DFT results

We ran SevenNet-l3i5+D3(BJ) (machine-learned potential) on ZrPtP$_{2}$Cl$_{2}$ (Pm, monoclinic) (remark: doubtful: it relaxed to a cell whose proportions differ from the given one's by over 8%) and found that its V/N is 20.4 Å³ per atom.
When Cs2HgSe (Pm-3m) is calculated with MACE-MPA-0 (machine-learned potential), the shear modulus (VRH average) is 3.89 GPa, the isotropic Young's modulus in the Voigt–Reuss–Hill (VRH) scheme is 9.94 GPa, the frequency of the highest optical mode at Γ in the computed cell is 125.7 1/cm and the energy relative to the Fm$\bar{3}$m ordering is 28.29 meV/atom.